Computed values

## InGaZnO$_4$ (amorphous, low density, 5.24 g/cm³), Ga atom (neighbours O at 1.82, 1.84, 1.87 and 1.88 Å; nearest metal Ga at 3.08 Å; 4.75 Å from the defect) at an O vacancy (charge +1; the missing O was bonded to 1 Ga and 2 Zn; nearest metals Ga at 1.9 Å, Zn at 2.3 Å, Zn at 2.3 Å, Zn at 3.1 Å and In at 3.7 Å)
HSE06 on r2SCAN geometries results
remark: a learned potential made the glass; this form is never the stable one in HSE06
integrated s spin density within the atom's PAW sphere: 0.006 electrons
n$_p$↑ − n$_p$↓ within the atomic PAW sphere: 0.006 electrons
local d spin magnetization in the PAW sphere: 0.001 electrons

## amorphous In-Ga-Zn oxide (In:Ga:Zn = 5:1:3), O atom (neighbours Zn at 1.87 Å (which has 3 O), Zn at 2.01 Å (4 O), In at 2.16 Å (5 O), In at 2.34 Å (6 O); 3.56 Å from the defect) at an O vacancy (charge +1; the missing O was bonded to 2 In, 1 Ga and 1 Zn; nearest metals Ga at 1.8 Å, Zn at 2.0 Å, In at 2.5 Å, In at 3.0 Å and Ga at 3.5 Å)
LAK on r2SCAN geometries results
remark: a learned potential made the glass; this form is never the stable one in HSE06
integrated s spin density within the atom's PAW sphere: 0.003 electrons
n$_p$↑ − n$_p$↓ within the atomic PAW sphere: 0.061 electrons

## a-In–Ga–Zn–O with cation ratio In:Ga:Zn = 2:1:1, In atom (neighbours O at 2.14, 2.15, 2.17, 2.17 and 2.41 Å; nearest metal Ga at 3.15 Å; 2.27 Å from the defect) at an O vacancy (charge +1; the missing O was bonded to 3 In and 1 Zn; nearest metals In at 2.1 Å, Zn at 2.2 Å, In at 2.3 Å, In at 2.5 Å and Ga at 3.3 Å)
HSE06 on r2SCAN geometries results
remark: a learned potential made the glass; it may ionize in a larger cell; this form is never the stable one in HSE06
integrated s spin density within the atom's PAW sphere: 0.049 electrons
n$_p$↑ − n$_p$↓ within the atomic PAW sphere: 0.020 electrons
local d spin magnetization in the PAW sphere: 0.004 electrons

## amorphous GaZnO_x (Ga/Zn = 5/1), Zn atom (neighbours O at 1.96, 1.96, 2.02 and 2.11 Å; nearest metal Ga at 2.88 Å; 4.61 Å from the defect) at an O vacancy (charge +1; the missing O was bonded to 2 Ga and 1 Zn; nearest metals Ga at 1.5 Å, Zn at 2.3 Å, Ga at 2.4 Å, Ga at 3.0 Å and Zn at 3.5 Å)
HSE06 on r2SCAN geometries results
remark: a learned potential made the glass; this form is never the stable one in HSE06
integrated s spin density within the atom's PAW sphere: 0.002 electrons
n$_p$↑ − n$_p$↓ within the atomic PAW sphere: 0.001 electrons
local d spin magnetization in the PAW sphere: 0.002 electrons

## amorphous InGaO_x (In/Ga = 3/1), O atom (neighbours In at 2.04 Å (which has 5 O), In at 2.14 Å (6 O), In at 2.17 Å (5 O); 5.48 Å from the defect) at an O vacancy holding one H (charge 0; as H on metal; the missing O was bonded to 2 In and 2 Ga; nearest metals Ga at 2.0 Å, In at 2.3 Å, Ga at 2.4 Å, In at 2.4 Å and Ga at 3.4 Å)
LAK on r2SCAN geometries results
remark: a learned potential made the glass; it may ionize in a larger cell; this form is never the stable one in HSE06
integrated s spin density within the atom's PAW sphere: 0.007 electrons
n$_p$↑ − n$_p$↓ within the atomic PAW sphere: 0.049 electrons

## amorphous Ga-Zn oxide (Ga:Zn = 1:5), Zn atom (neighbours O at 1.99, 2.04, 2.09, 2.11 and 2.15 Å; nearest metal Zn at 3.01 Å; 3.95 Å from the defect) at interstitial H (charge 0; as H on metal; nearest metals Zn at 1.8 Å, Zn at 1.8 Å, Zn at 2.6 Å, Zn at 2.7 Å and Zn at 3.1 Å)
LAK on r2SCAN geometries results
remark: a learned potential made the glass; the structure isn't a minimum in HSE06; this form is never the stable one in HSE06
integrated s spin density within the atom's PAW sphere: -0.003 electrons
n$_p$↑ − n$_p$↓ within the atomic PAW sphere: -0.001 electrons
local d spin magnetization in the PAW sphere: 0.014 electrons

## amorphous In-Ga-Zn oxide (In:Ga:Zn = 1:3:6), Zn atom (neighbours O at 1.88, 1.88 and 1.90 Å; nearest metal Zn at 2.80 Å; 1.69 Å from the defect) at an O vacancy holding one H (charge 0; as H on metal; the missing O was bonded to 1 Ga and 3 Zn; nearest metals Zn at 1.6 Å, Zn at 1.7 Å, Zn at 1.8 Å, Zn at 3.5 Å and Zn at 3.5 Å)
r²SCAN results
remark: a learned potential made the glass; this form is never the stable one in HSE06
integrated s spin density within the atom's PAW sphere: -0.003 electrons
n$_p$↑ − n$_p$↓ within the atomic PAW sphere: 0.006 electrons
local d spin magnetization in the PAW sphere: 0.015 electrons

## a-In–Ga–Zn–O with cation ratio In:Ga:Zn = 1:2:1, O atom (neighbours Ga at 1.88 Å (which has 4 O), Zn at 1.91 Å (3 O), Zn at 1.99 Å (5 O); 3.06 Å from the defect) at an O vacancy (charge +1; the missing O was bonded to 1 In, 1 Ga and 1 Zn; nearest metals In at 1.9 Å, Zn at 2.0 Å, Ga at 2.6 Å, Ga at 3.7 Å and Ga at 3.9 Å)
r²SCAN results
remark: a learned potential made the glass; this form is never the stable one in HSE06
integrated s spin density within the atom's PAW sphere: 0.008 electrons
n$_p$↑ − n$_p$↓ within the atomic PAW sphere: 0.107 electrons

## amorphous GaZnO_x (Ga/Zn = 2/1), Ga atom (neighbours O at 1.83, 1.83, 1.87 and 1.87 Å; nearest metal Ga at 2.94 Å; 2.49 Å from the defect) at an O vacancy holding two H (charge +1; as two H on metals; the missing O was bonded to 2 Ga and 2 Zn; nearest metals Ga at 2.2 Å, Zn at 2.4 Å, Ga at 2.4 Å, Zn at 2.6 Å and Ga at 3.6 Å)
HSE06 on r2SCAN geometries results
remark: a learned potential made the glass; this form is never the stable one in HSE06
integrated s spin density within the atom's PAW sphere: -0.002 electrons
n$_p$↑ − n$_p$↓ within the atomic PAW sphere: -0.003 electrons
local d spin magnetization in the PAW sphere: 0.000 electrons

## a-In–Ga–Zn–O with cation ratio In:Ga:Zn = 2:3:1, In atom (neighbours O at 2.10, 2.17, 2.23 and 2.36 Å; H at 1.80 Å; nearest metal Ga at 3.17 Å; 1.8 Å from the defect) at an O vacancy holding one H (charge 0; as H on metal; the missing O was bonded to 1 In, 1 Ga and 1 Zn; nearest metals In at 1.9 Å, Zn at 2.1 Å, Ga at 2.3 Å, In at 3.3 Å and In at 3.4 Å)
HSE06 on r2SCAN geometries results
remark: a learned potential made the glass; it may ionize in a larger cell; this form is never the stable one in HSE06
integrated s spin density within the atom's PAW sphere: -0.012 electrons
n$_p$↑ − n$_p$↓ within the atomic PAW sphere: 0.004 electrons
local d spin magnetization in the PAW sphere: 0.011 electrons

## amorphous Ga2O3, Ga atom (neighbours O at 1.86, 1.87, 1.88 and 1.89 Å; nearest metal Ga at 3.12 Å; 2.38 Å from the defect) at interstitial H (charge 0; as unbonded H; nearest metals Ga at 2.4 Å, Ga at 2.7 Å, Ga at 2.8 Å, Ga at 2.9 Å and Ga at 3.0 Å)
r²SCAN results
remark: a learned potential made the glass; this form is never the stable one in HSE06
integrated s spin density within the atom's PAW sphere: -0.003 electrons
n$_p$↑ − n$_p$↓ within the atomic PAW sphere: -0.002 electrons
local d spin magnetization in the PAW sphere: 0.004 electrons

## amorphous In-Ga-Zn oxide (In:Ga:Zn = 3:2:1), O atom (neighbours In at 2.11 Å (which has 6 O), In at 2.15 Å (5 O), In at 2.19 Å (6 O), Zn at 2.20 Å (5 O); 3.28 Å from the defect) at an O vacancy (charge +1; the missing O was bonded to 2 In and 2 Ga; nearest metals In at 2.1 Å, Ga at 2.3 Å, In at 2.3 Å, Ga at 2.4 Å and In at 3.0 Å)
LAK on r2SCAN geometries results
remark: a learned potential made the glass; it may ionize in a larger cell; this form is never the stable one in HSE06
integrated s spin density within the atom's PAW sphere: 0.007 electrons
n$_p$↑ − n$_p$↓ within the atomic PAW sphere: 0.038 electrons

## a-In–Ga–Zn–O with cation ratio In:Ga:Zn = 1:4:1, In atom (neighbours O at 2.08, 2.13, 2.15, 2.25 and 2.27 Å; nearest metal Ga at 2.85 Å; 2.31 Å from the defect) at an O vacancy (charge +1; the missing O was bonded to 1 In, 2 Ga and 1 Zn; nearest metals Ga at 1.8 Å, In at 2.3 Å, Zn at 2.7 Å, Ga at 2.8 Å and Zn at 3.2 Å)
r²SCAN results
remark: a learned potential made the glass; this form is never the stable one in HSE06
integrated s spin density within the atom's PAW sphere: 0.033 electrons
n$_p$↑ − n$_p$↓ within the atomic PAW sphere: 0.026 electrons
local d spin magnetization in the PAW sphere: 0.010 electrons

## amorphous InGaO_x (In/Ga = 1/5), Ga atom (neighbours O at 1.90, 1.90, 1.97, 1.99 and 2.02 Å; nearest metal Ga at 2.88 Å; 5.86 Å from the defect) at an O vacancy holding one H (charge 0; as H on metal; the missing O was bonded to 3 Ga; nearest metals Ga at 1.7 Å, Ga at 1.9 Å, Ga at 2.2 Å, In at 3.1 Å and Ga at 3.4 Å)
r²SCAN results
remark: a learned potential made the glass; this form is never the stable one in HSE06
integrated s spin density within the atom's PAW sphere: 0.009 electrons
n$_p$↑ − n$_p$↓ within the atomic PAW sphere: 0.007 electrons
local d spin magnetization in the PAW sphere: 0.001 electrons

## a-In–Ga–Zn–O with cation ratio In:Ga:Zn = 1:3:2, O atom (neighbours Ga at 1.84 Å (which has 4 O), Ga at 1.84 Å (3 O), Zn at 2.09 Å (5 O); 2.59 Å from the defect) at an O vacancy (charge +1; the missing O was bonded to 1 In, 1 Ga and 2 Zn; nearest metals Ga at 1.6 Å, Zn at 1.8 Å, In at 2.6 Å, Zn at 2.8 Å and Ga at 3.4 Å)
LAK on r2SCAN geometries results
remark: a learned potential made the glass; this form is never the stable one in HSE06
integrated s spin density within the atom's PAW sphere: 0.004 electrons
n$_p$↑ − n$_p$↓ within the atomic PAW sphere: 0.062 electrons

## a-In–Ga–Zn–O with cation ratio In:Ga:Zn = 1:1:4, H atom (neighbours Zn at 1.73 Å (which has 4 O), Zn at 2.02 Å (5 O); nearest O at 2.45 and 2.50 Å) with the most spin in its sphere at interstitial H (charge 0; as H on metal; nearest metals Zn at 1.7 Å, Zn at 2.0 Å, Zn at 3.0 Å, Zn at 3.2 Å and In at 3.3 Å)
LAK on r2SCAN geometries results
remark: a learned potential made the glass; the structure isn't a minimum in HSE06; this form is never the stable one in HSE06
integrated s spin density within the atom's PAW sphere: 0.218 electrons

## amorphous In-Zn oxide (In:Zn = 1:2), Zn atom (neighbours O at 1.96, 2.00, 2.00 and 2.02 Å; H at 1.76 Å; nearest metal Zn at 2.88 Å; 1.76 Å from the defect) at an O vacancy holding two H (charge +1; as two H on metals; the missing O was bonded to 2 In and 2 Zn; nearest metals Zn at 1.9 Å, In at 2.1 Å, In at 2.3 Å, Zn at 3.0 Å and Zn at 3.4 Å)
r²SCAN results
remark: a learned potential made the glass; this form is never the stable one in HSE06
integrated s spin density within the atom's PAW sphere: -0.008 electrons
n$_p$↑ − n$_p$↓ within the atomic PAW sphere: -0.002 electrons
local d spin magnetization in the PAW sphere: 0.075 electrons

## amorphous InZnO_x (In/Zn = 5/1), In atom (neighbours O at 2.07, 2.10, 2.20, 2.22 and 2.23 Å; H at 2.11 Å; nearest metal Zn at 2.96 Å; 2.07 Å from the defect) at an O vacancy holding two H (charge +1; as two H on metals; the missing O was bonded to 3 In; nearest metals In at 2.1 Å, In at 2.1 Å, In at 2.2 Å, Zn at 3.3 Å and Zn at 3.4 Å)
LAK on r2SCAN geometries results
remark: a learned potential made the glass; the structure isn't a minimum in HSE06; this form is never the stable one in HSE06
integrated s spin density within the atom's PAW sphere: -0.002 electrons
n$_p$↑ − n$_p$↓ within the atomic PAW sphere: -0.002 electrons
local d spin magnetization in the PAW sphere: 0.001 electrons

## amorphous In-Ga-Zn oxide (In:Ga:Zn = 3:1:2), Ga atom (neighbours O at 1.80, 1.87 and 1.88 Å; H at 1.67 Å; nearest metal Zn at 3.04 Å; 1.67 Å from the defect) at an O vacancy holding one H (charge 0; as H on metal; the missing O was bonded to 3 In and 1 Ga; nearest metals In at 2.0 Å, Ga at 2.1 Å, In at 2.2 Å, In at 2.3 Å and Zn at 3.2 Å)
r²SCAN results
remark: a learned potential made the glass; it may ionize in a larger cell; this form is never the stable one in HSE06
integrated s spin density within the atom's PAW sphere: 0.011 electrons
n$_p$↑ − n$_p$↓ within the atomic PAW sphere: 0.022 electrons
local d spin magnetization in the PAW sphere: 0.005 electrons